Simulation summary

We ran r²SCAN+U on NpMg3Cs2F12 in R-3m and found that its average Bader charge of Cs is 0.94 e, its average Bader charge of Mg is 1.79 e, its average Bader charge of Np is 2.82 e and its average Bader charge of F is -0.84 e.